Simulation summary

[GGA-PBEsol] Ba₂LaSbO₆ [R3̄, no. 148], -1% biaxial strain in the (0001) plane: unit-cell parameter a = 6.053 Å, cell length c = 14.90 Å, ρ = 6.653 g cm⁻³, average nearest-neighbor distance = 2.177 Å, shortest O nearest-neighbour distance = 2.002 Å, longest O bond length in the first coordination shell = 2.002 Å
[GGA-PBEsol] PdRu₆ [R3̄m, no. 166]: elastic stiffness coefficient c33 = 609.9 GPa, elastic stiffness coefficient c44 = 149.6 GPa, νH = 0.262, speed of sound (longitudinal, polycrystalline) = 6.652 km/s, polycrystalline transverse sound velocity = 3.778 km/s, θD^el = 524.8 K
[GGA-PBEsol] Mg3NbIr4 [I41/amd]: formation energy = -0.43 eV/atom
[SevenNet-0 (machine-learned potential)] Ni₈AgAu [P2/m, no. 10]: frequency of the lowest Γ-point optical mode (negative values denote imaginary frequencies) = 18.06 cm^-1
[HSE] In₂MoO₆ [I4̄2m, no. 121]: calculated minimum direct band gap = 4.020 eV, GH = 49.88 GPa, Hill-averaged Young's modulus = 134.9 GPa, elastic stiffness coefficient c11 = 191.4 GPa, elastic stiffness coefficient c12 = 145.9 GPa, elastic stiffness coefficient c13 = 112.3 GPa
[r²SCAN] LaGaN₂ [P3₁21, no. 152]: ρ = 6.457 g cm⁻³, average nearest-neighbor distance = 2.053 Å, unit-cell parameter a = 5.680 Å, cell length c = 6.535 Å, mean distance d_avg of the 4 nearest atoms from the Ga site = 1.950 Å
[optB86b-vdW] La₂Ni₄P₃ [I4̄m2, no. 119]: calculated Eg = 0.00 eV
[HISS] CoIn2 [Fddd]: calculated Eg = 0.00 eV
[MACE-MPA-0 (machine-learned potential)] Ti₃Nb₃CN₅ [P3m1, no. 156]: formation energy = -1.26 eV/atom
[r²SCAN] InAl₇As₇P [Cm, no. 8], at 6 GPa: mean atomic volume = 21.6 Å3/atom
[rev-vdW-DF2] LaCoIn₆ [P4/mmm, no. 123]: calculated Eg = 0.00 eV
[r²SCAN+rVV10] Nb₂Re₂S₅Te₃ [P3m1, no. 156], -1% biaxial strain in the (0001) plane: average DOS within approximately ±0.4 eV of the Fermi level = 0.720 states/eV per atom
[OFR2] Rh₂Cu₃ [R3̄m, no. 166]: formation energy = 0.05 eV/atom
[HSE] Be₈HfTa₃ [Fmmm, no. 69]: mean atomic volume = 11.7 Å3/atom
[rev-vdW-DF2] HfTe5 [Cmcm], +1.5% uniaxial strain along [001]: E_strain = 1.260 meV atom⁻¹, σ (uniaxial, tension positive) = 0.809 GPa
[HSE06+D3(BJ)] C₁₀H₆Cl₂N₂S₂ [P1̄, no. 2], at 2 GPa: effective mass of electrons = 0.77 m0